DFT results

Calculations on ordered Rb0.25Na0.75NO3 (#155) with r²SCAN+SOC yield a valence spin splitting of 0.00 meV and a conduction spin splitting of 0.00 meV. With r²SCAN+SOC, we obtain for BaHgOsO6 (#5) a valence spin splitting of 31 meV and a conduction spin splitting of 100 meV. With r²SCAN+SOC, we obtain for ZrGeSe3S (#36) a valence spin splitting of 9 meV, a valence spin splitting coefficient α of 0.18 eV Å and a conduction spin splitting of 0.00 meV. With r²SCAN+SOC, we obtain for CeAgO(AsO4) (#15) a valence spin splitting of 0.00 meV, a valence spin splitting coefficient α of 0.00 eV Å, a conduction spin splitting of 0.00 meV and a conduction spin splitting coefficient α of 0.00 eV Å.